Simulation summary

When ZrTa2O6 (space group P42/mnm, no. 136) is calculated with hybrid DFT (HSE06), the magnetic moment per atom is 0.00 μB/atom.

We ran r²SCAN+rVV10 on CrVTe4 (space group Pnma, no. 62) and found that its magnetic moment per atom is 0.00 μB/atom.

We ran r²SCAN+rVV10 on calcium metavanadate (space group C2/m, no. 12) and found that its magnetic moment per atom is 0.00 μB/atom.

When LiFe2Pd3Al6 (space group C2/m, no. 12) is calculated with DFT (r2SCAN), the magnetic moment per atom is 0.00 μB/atom.

When La5Fe2Ga (space group I4/mcm, no. 140) is calculated with DFT (r2SCAN), the magnetic moment per atom is 0.00 μB/atom.

We ran DFT (r2SCAN) on PtIr2O6 (space group Pmn21, no. 31) (remark: the magnetic order is undecided) and found that its magnetic moment per atom is 0.01 μB/atom.

When MnAs (phase not stated) is measured, the saturation moment per atom is 1.7 μB (extrapolated to 50 at.% As and 0 K). We ran DFT (r2SCAN) on zinc-blende manganese arsenide and found that its magnetic moment per atom is 2.00 μB/atom.

When Eu2Y2Se5 (space group C2/c, no. 15) is calculated with DFT (r2SCAN), the magnetic moment per atom is 1.56 μB/atom.

We ran DFT (r2SCAN) on Cs6BaCl8 (space group Fm-3m, no. 225) and found that its magnetic moment per atom is 0.00 μB/atom.

When MoAl2 (space group Immm, no. 71) is calculated with DFT (r2SCAN), the magnetic moment per atom is 0.00 μB/atom.

When MoCrP2 (space group P-6m2, no. 187) is calculated with DFT (r2SCAN), the magnetic moment per atom is 0.00 μB/atom.

We ran r²SCAN+U+rVV10 on BiNi2AlO6 (space group P4/nmm, no. 129) and found that its magnetic moment per atom is 0.00 μB/atom.

We ran hybrid DFT (HSE06) on La2Re2O7 (space group Cmc21, no. 36) and found that its magnetic moment per atom is 0.00 μB/atom.

When Sb4S3 (space group R-3m, no. 166) is calculated with r²SCAN+rVV10, the magnetic moment per atom is 0.00 μB/atom.

We ran DFT (r2SCAN) on SrAgNbO4 (space group Pmc21, no. 26) and found that its magnetic moment per atom is 0.00 μB/atom.

When Ag4MnSO3 (space group P-3m1, no. 164) is calculated with r²SCAN+rVV10 (remark: the magnetic order is undecided), the magnetic moment per atom is 0.00 μB/atom.

We ran DFT (r2SCAN) on SrCuZnF7 (space group Pnma, no. 62) and found that its magnetic moment per atom is 0.00 μB/atom.

We ran DFT (r2SCAN) on AuGaSiF6 (space group R3m, no. 160) and found that its magnetic moment per atom is 0.00 μB/atom.

We ran DFT-PBEsol on Ni9Sn (space group P4/mmm, no. 123) (remark: the magnetic order is undecided) and found that its magnetic moment per atom is 0.38 μB/atom.

When bismuth(III) selenide (space group Fd-3m, no. 227) is calculated with r²SCAN+D4, the magnetic moment per atom is 0.00 μB/atom.

We ran DFT (r2SCAN) on Cu2Cd2O5 (space group P2/c, no. 13) and found that its magnetic moment per atom is 0.00 μB/atom.

We ran DFT (r2SCAN) on Ag4CdFe2SnO8 (space group C2/m) and found that its magnetic moment per atom is 0.00 μB/atom.

We ran DFT (r2SCAN) on PtInSi2 (space group Cmce) and found that its magnetic moment per atom is 0.00 μB/atom.

We ran r²SCAN+rVV10 on FeGeTe3 (space group R-3, no. 148) (remark: the magnetic order is undecided) and found that its magnetic moment per atom is 0.00 μB/atom.